{"compound": "orthorhombic Ga3In2P4Sb", "space_group": "No. 44", "system": "using the Ga3In2As4Sb cell parameters", "method": "HSE12s", "calculated band gap [eV]": 0.3}
{"compound": "HfPt6Ga", "space_group": "P4/mmm", "method": "MS0", "density of states within about 0.2 eV of the Fermi level [states/eV per atom]": 0.499}
{"compound": "monoclinic GaAlB2P4", "space_group": "No. 8", "method": "AFQMC", "cohesive energy [eV/atom]": 4.476}
{"compound": "orthorhombic La2InTe", "space_group": "No. 63", "method": "r2SCAN+D4", "density of states within about 0.2 eV of the Fermi level [states/eV per atom]": 0.654}
{"compound": "tetragonal Y3ZnAlIn", "space_group": "No. 139", "method": "r²SCAN", "volume [Å³ per atom]": 24}
{"compound": "AgCuAl2O4", "space_group": "P-6m2", "system": "-3.6% biaxial strain in the (0001) plane, other dimensions held", "method": "TASK", "calculated band gap [eV]": 1.7}
{"compound": "trigonal MgCd7SSe7", "space_group": "No. 156", "method": "r²SCAN", "lowest optical phonon at the zone centre (negative if imaginary) [cm⁻¹]": 17.68}
{"compound": "orthorhombic YGe3", "space_group": "No. 63", "system": "(010)-plane biaxial strain: +2.4%", "method": "HISS", "remark": "without LO-TO splitting", "top optical phonon [cm⁻¹]": 260}
{"compound": "cubic Mg2YAg", "space_group": "No. 216", "method": "HSE06", "remark": "without LO-TO splitting", "top optical phonon [cm⁻¹]": 244}
{"compound": "monoclinic Zr3S3SeTe2", "space_group": "No. 8", "system": "(001)-plane biaxial strain: +3%", "method": "r2SCAN+D3(BJ)", "lattice constant a [Å]": 6.583, "lattice constant b [Å]": 11.39, "lattice constant c [Å]": 6.862, "density [g/cm³]": 4.726, "mean distance to the nearest neighbour [Å]": 2.682, "shortest distance from Zr to its first shell of neighbours [Å]": 2.581}
{"compound": "CrFeCoGe", "space_group": "F-43m", "method": "PBEsol", "remark": "doubtful", "lowest optical phonon at the zone centre (negative if imaginary) [cm⁻¹]": 199.8}
{"compound": "tetragonal Ba2AlO3Br", "space_group": "No. 129", "method": "PBEsol", "energy of formation [eV per atom]": -2.8}
{"compound": "orthorhombic Na2VI3F", "space_group": "No. 71", "method": "HSE06", "calculated band gap [eV]": 2.6}
{"compound": "orthorhombic MgPb2Sn2Se5", "space_group": "No. 44", "method": "PBEsol", "remark": "doubtful: the gap is so narrow that the bands may be crossed or inverted", "calculated smallest direct gap [eV]": 0.299}
{"compound": "monoclinic SnSi6C", "space_group": "No. 6", "system": "(100)-plane biaxial strain: -0.75%", "method": "r²SCAN", "energy relative to the unstrained cell [meV/atom]": 1.597, "mean in-plane stress, positive in tension [GPa]": -1.856}
{"compound": "monoclinic PdAlF6", "space_group": "No. 12", "method": "rVV10", "density of states within about 0.2 eV of the Fermi level [states/eV per atom]": 0.700, "shear modulus (Hill average) [GPa]": 26.46, "Young's modulus (Hill average) [GPa]": 67.30, "Poisson's ratio (Hill average)": 0.272}